Relaxed structures from a DFT study of the reaction GeH4(g) → GeH3* + H* (dissociative adsorption; GeH3 goes to the Ga atom and H to the As atom) at two bonded surface atoms (bare Ga and bare As) on clean GaAs(110)

They can include metastable forms and reference structures, such as a clean host or a free molecule. Learned potentials proposed many of the starting structures, and made any amorphous part.

A slab (As30Ga30GeH16), relaxed in r2SCAN+rVV10 with the first 24 atoms held:
77
Lattice="11.9806 0 0 0 11.2954 0 0 0 25" pbc="T T F"
H 0 0.529 6.033
H 3.994 0.529 6.033
H 7.987 0.529 6.033
H 1.997 3.73 6
H 5.99 3.73 6
H 9.984 3.73 6
H 0 6.176 6.033
H 3.994 6.176 6.033
H 7.987 6.176 6.033
H 1.997 9.378 6
H 5.99 9.378 6
H 9.984 9.378 6
As 0 1.412 7.282
As 3.994 1.412 7.282
As 7.987 1.412 7.282
Ga 1.997 2.824 7.282
Ga 5.99 2.824 7.282
Ga 9.984 2.824 7.282
As 0 7.06 7.282
As 3.994 7.06 7.282
As 7.987 7.06 7.282
Ga 1.997 8.472 7.282
Ga 5.99 8.472 7.282
Ga 9.984 8.472 7.282
Ga 0 5.573 9.242
Ga 3.994 5.573 9.242
Ga 7.986 5.573 9.242
Ga 0 11.222 9.243
Ga 3.992 11.222 9.244
Ga 7.988 11.221 9.243
As 1.997 4.161 9.293
As 5.99 4.16 9.29
As 9.984 4.161 9.293
As 1.996 9.809 9.292
As 5.99 9.81 9.292
As 9.985 9.809 9.291
As 0 1.316 11.269
As 3.992 1.315 11.27
As 7.988 1.314 11.269
Ga 1.997 2.738 11.261
Ga 5.99 2.733 11.253
Ga 9.983 2.737 11.262
As 0.002 6.962 11.268
As 3.994 6.964 11.267
As 7.987 6.966 11.266
Ga 1.997 8.387 11.261
Ga 5.989 8.389 11.261
Ga 9.986 8.385 11.258
As 5.992 4.166 13.233
As 1.999 4.171 13.258
As 9.982 4.171 13.26
Ga 0 5.589 13.331
Ga 4 5.588 13.327
Ga 7.98 5.589 13.325
As 2.001 9.822 13.256
As 5.987 9.827 13.255
As 9.982 9.819 13.252
Ga 0.001 11.236 13.332
Ga 7.988 11.243 13.337
Ga 3.993 11.254 13.345
Ga 2.001 2.34 14.828
Ga 9.985 2.337 14.827
Ga 1.994 7.987 14.818
Ga 5.984 7.995 14.817
Ga 9.988 7.988 14.817
Ga 5.997 2.413 14.9
As 0.003 1.149 15.488
As 7.99 1.147 15.484
As 3.998 1.161 15.496
As -0.001 6.796 15.489
As 3.992 6.799 15.485
As 7.983 6.806 15.478
H 6.022 3.866 16.354
H 8.039 3.915 17.785
Ge 6.525 3.983 17.822
H 6.011 5.313 18.341
H 5.932 2.805 18.578

A slab (As30Ga30GeH16), relaxed in r2SCAN+rVV10 with the first 24 atoms held:
77
Lattice="11.9806 0 0 0 11.2954 0 0 0 25" pbc="T T F"
H 0 0.529 6.033
H 3.994 0.529 6.033
H 7.987 0.529 6.033
H 1.997 3.73 6
H 5.99 3.73 6
H 9.984 3.73 6
H 0 6.176 6.033
H 3.994 6.176 6.033
H 7.987 6.176 6.033
H 1.997 9.378 6
H 5.99 9.378 6
H 9.984 9.378 6
As 0 1.412 7.282
As 3.994 1.412 7.282
As 7.987 1.412 7.282
Ga 1.997 2.824 7.282
Ga 5.99 2.824 7.282
Ga 9.984 2.824 7.282
As 0 7.06 7.282
As 3.994 7.06 7.282
As 7.987 7.06 7.282
Ga 1.997 8.472 7.282
Ga 5.99 8.472 7.282
Ga 9.984 8.472 7.282
Ga 4.002 5.573 9.244
Ga 7.984 5.572 9.241
Ga 11.975 5.574 9.241
Ga 3.994 11.212 9.224
Ga 7.987 11.223 9.244
Ga 11.979 11.22 9.243
As 1.996 4.168 9.289
As 5.993 4.155 9.3
As 9.982 4.159 9.296
As 1.995 9.804 9.294
As 5.992 9.805 9.296
As 9.982 9.81 9.291
As 3.999 1.338 11.219
Ga 1.988 2.738 11.25
As 7.989 1.318 11.267
As 11.975 1.318 11.269
Ga 6.007 2.75 11.287
Ga 9.979 2.745 11.274
As 3.996 6.95 11.28
As 7.993 6.959 11.267
As 11.971 6.963 11.265
Ga 1.997 8.369 11.256
Ga 5.994 8.375 11.263
Ga 9.98 8.393 11.262
As 1.996 4.19 13.239
As 1.995 9.813 13.244
Ga 4.006 11.199 13.198
As 6.004 4.115 13.293
As 9.973 4.165 13.282
Ga 4.045 5.572 13.35
Ga 7.957 5.584 13.329
Ga 11.965 5.598 13.332
As 6.012 9.818 13.257
As 9.964 9.832 13.254
Ga 11.974 11.227 13.321
Ga 7.98 11.292 13.356
Ga 1.835 2.392 14.814
Ga 2.008 7.988 14.821
Ga 5.991 7.989 14.834
Ga 9.979 7.995 14.814
Ga 9.944 2.328 14.861
As 4.037 1.407 15.152
Ga 6.181 2.778 15.345
As 7.978 1.132 15.516
As 11.938 1.112 15.513
As 0 6.812 15.485
As 3.996 6.794 15.495
As 7.991 6.801 15.488
H 5.983 3.663 16.606
H 2.61 10.188 16.641
H 5.091 10.171 16.821
Ge 3.845 11.056 16.892
H 3.749 0.429 18.255

A slab (As30Ga30GeH16), relaxed in r2SCAN+rVV10 with the first 24 atoms held:
77
Lattice="11.9806 0 0 0 11.2954 0 0 0 25" pbc="T T F"
H 0 0.529 6.033
H 3.994 0.529 6.033
H 7.987 0.529 6.033
H 1.997 3.73 6
H 5.99 3.73 6
H 9.984 3.73 6
H 0 6.176 6.033
H 3.994 6.176 6.033
H 7.987 6.176 6.033
H 1.997 9.378 6
H 5.99 9.378 6
H 9.984 9.378 6
As 0 1.412 7.282
As 3.994 1.412 7.282
As 7.987 1.412 7.282
Ga 1.997 2.824 7.282
Ga 5.99 2.824 7.282
Ga 9.984 2.824 7.282
As 0 7.06 7.282
As 3.994 7.06 7.282
As 7.987 7.06 7.282
Ga 1.997 8.472 7.282
Ga 5.99 8.472 7.282
Ga 9.984 8.472 7.282
Ga 4.003 5.573 9.244
Ga 7.984 5.572 9.241
Ga 11.975 5.573 9.241
Ga 3.994 11.212 9.224
Ga 7.987 11.223 9.244
Ga 11.979 11.219 9.243
As 1.997 4.168 9.288
As 5.993 4.155 9.3
As 9.982 4.159 9.296
As 1.996 9.804 9.293
As 5.992 9.805 9.296
As 9.982 9.809 9.291
As 3.999 1.338 11.219
Ga 1.988 2.739 11.249
As 7.989 1.318 11.267
As 11.975 1.318 11.269
Ga 6.008 2.749 11.287
Ga 9.979 2.746 11.274
As 3.996 6.95 11.279
As 7.992 6.958 11.268
As 11.971 6.963 11.265
Ga 1.997 8.369 11.254
Ga 5.995 8.375 11.263
Ga 9.979 8.393 11.262
As 1.996 4.192 13.238
As 1.995 9.813 13.241
Ga 4.005 11.199 13.198
As 6.003 4.113 13.294
As 9.974 4.164 13.283
Ga 4.046 5.572 13.35
Ga 7.958 5.583 13.329
Ga 11.965 5.6 13.333
As 6.012 9.819 13.257
As 9.963 9.832 13.253
Ga 11.974 11.227 13.32
Ga 7.98 11.292 13.356
Ga 1.833 2.393 14.811
Ga 2.01 7.99 14.82
Ga 5.992 7.988 14.833
Ga 9.98 7.995 14.814
Ga 9.943 2.327 14.861
As 4.032 1.406 15.152
Ga 6.178 2.775 15.347
As 7.977 1.131 15.517
As 11.938 1.112 15.512
As 0.002 6.814 15.486
As 3.997 6.794 15.495
As 7.992 6.8 15.488
H 5.978 3.659 16.608
H 2.621 10.155 16.595
H 5.094 10.203 16.866
Ge 3.825 11.055 16.889
H 3.657 0.426 18.247

A slab (As30Ga30GeH16), relaxed in r2SCAN+rVV10 with the first 24 atoms held:
77
Lattice="11.9806 0 0 0 11.2954 0 0 0 25" pbc="T T F"
H 0 0.529 6.033
H 3.994 0.529 6.033
H 7.987 0.529 6.033
H 1.997 3.73 6
H 5.99 3.73 6
H 9.984 3.73 6
H 0 6.176 6.033
H 3.994 6.176 6.033
H 7.987 6.176 6.033
H 1.997 9.378 6
H 5.99 9.378 6
H 9.984 9.378 6
As 0 1.412 7.282
As 3.994 1.412 7.282
As 7.987 1.412 7.282
Ga 1.997 2.824 7.282
Ga 5.99 2.824 7.282
Ga 9.984 2.824 7.282
As 0 7.06 7.282
As 3.994 7.06 7.282
As 7.987 7.06 7.282
Ga 1.997 8.472 7.282
Ga 5.99 8.472 7.282
Ga 9.984 8.472 7.282
Ga 4.003 5.572 9.242
Ga 7.983 5.571 9.24
Ga 11.977 5.572 9.238
Ga 3.995 11.215 9.23
Ga 7.985 11.224 9.242
Ga 11.979 11.219 9.242
As 1.998 4.167 9.287
As 5.992 4.152 9.305
As 9.982 4.161 9.294
As 1.996 9.805 9.295
As 5.992 9.805 9.296
As 9.981 9.811 9.289
As 3.999 1.334 11.234
Ga 1.988 2.737 11.248
As 7.986 1.319 11.261
As 11.973 1.321 11.265
Ga 6.004 2.75 11.299
Ga 9.976 2.746 11.271
As 3.997 6.952 11.275
As 7.993 6.959 11.265
As 11.973 6.964 11.259
Ga 1.998 8.373 11.26
Ga 5.995 8.376 11.263
Ga 9.983 8.39 11.256
As 1.99 4.2 13.227
As 9.97 9.826 13.244
Ga 4.009 11.195 13.22
As 6.004 4.119 13.313
As 9.971 4.157 13.282
Ga 4.04 5.578 13.345
Ga 7.961 5.584 13.324
Ga 11.955 5.597 13.32
As 1.99 9.823 13.251
As 6.014 9.816 13.259
Ga 11.971 11.237 13.318
Ga 7.988 11.283 13.339
Ga 1.836 2.415 14.81
Ga 1.985 7.98 14.801
Ga 5.986 7.978 14.826
Ga 9.975 7.994 14.807
Ga 9.951 2.317 14.862
As 4.049 1.458 15.136
Ga 6.21 2.79 15.377
As 7.991 1.107 15.495
As 11.954 1.118 15.512
As 3.975 6.808 15.487
As 7.987 6.798 15.482
As 11.97 6.801 15.476
H 3.855 0.504 16.292
Ge 6.186 3.875 17.547
H 5.563 5.264 17.632
H 7.627 3.969 18.055
H 5.43 2.967 18.527
